Computed values

rhombohedral Pt2CoNiO6 (#146) | r²SCAN+U | modulus of rigidity: 71 GPa | elastic modulus: 189 GPa
KNaBr2 (R-3m) | DFT (PBE) | bulk elastic modulus: 16 GPa
tetragonal CuYAsP (#129) | r2SCAN meta-GGA | enthalpy of formation: -0.99 eV per atom
RaTe (Pm-3m) | HSEsol | magnetic moment per atom: 0.00 μB/atom
orthorhombic lithium hexafluorozirconate (#70) | HSE06 hybrid DFT | calculated electronic band gap: 9.22 eV
orthorhombic Rb2O7Cl (#38) | HSE06 hybrid DFT | max. atomic moment: 0.31 μB | magnetization: 0.06 T
rhombohedral RuAgO3 (#167) | r2SCAN meta-GGA | max. atomic moment: 1.35 μB | magnetization: 0.00 T | E(lowest non-FM order) − E(FM): -138 meV per magnetic atom
rhombohedral PbBaSe2 (#166) | r²SCANh | enthalpy of formation: -1.54 eV per atom
tetragonal NiPaC2 (#129) | r2SCAN meta-GGA | enthalpy of formation: -0.34 eV per atom
Sr2CoO4 (I4/mmm) | r²SCAN+rVV10 | average volume per atom: 12.6 Å3/atom
tetragonal MnRb3O4 (#121) | DFT (PBE) | average volume per atom: 21.7 Å3/atom
orthorhombic Ti2OF4 (#71) | r2SCAN meta-GGA | enthalpy of formation: -3.49 eV per atom
Rb2SmScSe4 (R-3m) | r²SCAN+rVV10 | average volume per atom: 29.4 Å3/atom
ScNbN2 (P63/mmc) | r2SCAN meta-GGA | crystal density: 6.38 g/cm³ | E_compound − E_competing phases: -107 meV atom⁻¹ | atomization energy per atom: 6.88 eV per atom
tetragonal Ca5Ge3H (#140) | r2SCAN meta-GGA | magnetic moment per atom: 0.10 μB/atom
monoclinic Ta2Zn3O8 (#15) | r²SCANh | magnetic moment per atom: 0.00 μB/atom
antiperovskite SnCo3N | r2SCAN meta-GGA | enthalpy of formation: 0.11 eV per atom
orthorhombic PtCo9 (#38) | r2SCAN meta-GGA | max. atomic moment: 1.98 μB | magnetization: 1.73 T | absolute value of the spin polarization at EF: 67 % | E(lowest non-FM order) − E(FM): 97 meV per magnetic atom
ytterbium chromite orthochromite | r2SCAN meta-GGA | enthalpy of formation: -2.99 eV per atom
PbICl (Pnma) | rev-vdW-DF2 | crystal density: 6.76 g/cm³ | E_compound − E_competing phases: -2 meV atom⁻¹
tetragonal Bi2SmO4Cl (#123) | r²SCAN+rVV10 | crystal density: 8.19 g/cm³ | E_compound − E_competing phases: -98 meV atom⁻¹
CaNi5P3 (Cmcm) | r2SCAN meta-GGA | enthalpy of formation: -0.77 eV per atom
orthorhombic Th2LaO4N (#44) | HSE06 hybrid DFT | calculated Eg (direct): 3.26 eV
monoclinic HgCu3S3 (#6) | r2SCAN meta-GGA | magnetic moment per atom: 0.00 μB/atom